Calculated properties

formula & space group & case & method & mean outward shift of the defect site's first shell of neighbours [Å] & largest shift of a host atom [Å] \\
\hline
Cd$_2$Pb$_6$SeTe$_7$ & Pm & neutral $\mathrm{Te_{Pb}}$ (site 5 of 6), 32 atoms/cell & r2SCAN meta-GGA & 0.004 & 0.698 \\